{"formula": "SiSe2", "sg": "I-42d", "case": "Si vacancy", "xc": "r²SCAN+rVV10 with HSE06 band edges", "remark": "further charges may be stable", "(0/1-) acceptor level above the valence band [eV]": 1.83, "(0/1-) acceptor level below the conduction band [eV]": 1.45, "(1-/2-) double acceptor level above the valence band [eV]": 1.97, "(1-/2-) double acceptor level below the conduction band [eV]": 1.30, "(3-/4-) transition level above the valence band [eV]": 3.10, "(3-/4-) transition level below the conduction band [eV]": 0.17}
{"formula": "Sc2TeSe", "sg": "R3m", "case": "(10-11) surface, ending in Sc over Se and, on the other side, ending in Sc over Te", "xc": "r²SCAN", "surface energy averaged over both terminations [J m⁻²]": 1.01, "directionally averaged mean tensile surface stress f [N/m]": -0.3}